| formula | space group | case | functional | remark | result |
|---|---|---|---|---|---|
| Ta2NbW3Mo6 | Immm | (001) surface, 13.4 Å film | r²SCAN | - | work function 4.6 eV |
| LaAuSb | No. 194 | Pb substitutional on Sb (PbSb), sublattice concentration 1/12 | vdW-DF2 | doubtful: it includes the strain energy of another functional's geometry | substitution energy 0.9 eV |